Computed values

## Mg₂Pd₃Sb in P3̄m1, No. 164
PBEsol results
elastic stiffness coefficient c33: 203.3 GPa
elastic stiffness coefficient c44: 30.21 GPa
ν_H: 0.360
aggregate compressional wave velocity V_P: 4.444 km s⁻¹
isotropic aggregate V_S: 2.075 km s⁻¹
Debye temperature derived from elastic moduli: 274.1 K

## BaMgIn₃ (100) in I4̄m2, No. 119, film thickness 7.2 Å
r²SCAN results
calculated E_g: 0.00 eV

## HgAsP in P3m1, No. 156
PET-MAD-S 1.6 (machine-learned potential) results
Voigt–Reuss–Hill shear modulus: 8.89 GPa
isotropic Young's modulus in the Voigt–Reuss–Hill (VRH) scheme: 23.65 GPa
elastic stiffness coefficient c11: 76.62 GPa
elastic stiffness coefficient c12: 23.77 GPa
elastic stiffness coefficient c13: 14.70 GPa
elastic stiffness coefficient c33: 15.88 GPa

## ordered CaSe₀.₈Te₀.₂ in I4/m, No. 87
OFR2 results
calculated E_g: 2.17 eV

## ordered YTe₀.₅S₀.₅ in P6₃/mmc, No. 194
PBEsol results
density of states within about 0.4 eV of the Fermi energy: 0.313 states/eV per atom

## Cs₂GeSeTe (010) in P2₁/m, No. 11, film thickness 6.6 Å
HSE06 results
calculated lowest direct band-gap energy E_dir: 2.300 eV

## CoAl₆Ge₂ in P31m, No. 157, neutral Ge vacancy, periodic cell with 27 atoms
vdW-DF2 results
density of states within about 0.4 eV of the Fermi energy: 0.330 states/eV per atom

## Zn₃PbSe₄ in Pm3̄m, No. 221
optB88-vdW results
calculated E_g: 0.00 eV